Computed values

When the (110) surface of Mg4ZnGa [P4/mmm] (11.5 Å film) is calculated with PET-OMat-S (machine-learned potential), the specific surface energy is 0.60 J m⁻².